rhombohedral NbKO3, biaxially strained by +1% in the (10-10) plane | GGA-PBEsol | energy relative to the unstrained cell: 1.365 meV/atom | mean in-plane stress, positive in tension: 1.925 GPa
MgSiB4 in Immm | HSE (remark: doubtful: it includes the strain energy of another functional's geometry) | energy relative to the P6/mmm order: -19.76 meV/atom